r²SCAN predicts that InSnF7 (space group P21/c) (remark: without LO-TO splitting) has a highest-frequency Γ mode without LO–TO splitting of 668 cm⁻¹. r²SCAN+rVV10 predicts that CsAlBr4 (space group Pnma) (remark: has imaginary modes; without LO-TO splitting) has a highest-frequency Γ mode without LO–TO splitting of 430 cm⁻¹. r²SCAN gives Zn2(SO3)(SO4) (space group P-1) (remark: without LO-TO splitting) a highest-frequency Γ mode without LO–TO splitting of 1281 cm⁻¹. r²SCAN+U+rVV10 predicts that Tl3CoCl5 (space group I4/mcm) (remark: has imaginary modes; without LO-TO splitting) has a highest-frequency Γ mode without LO–TO splitting of 314 cm⁻¹.